RPBE run on Pd diffusing along the (101̄2)[12̄10] STGB of hcp Ru (remark: the same calculation in r2SCAN missed its lab check) finished: segregation energy from its most stable site in bulk Ru (negative if bound) = -0.33 eV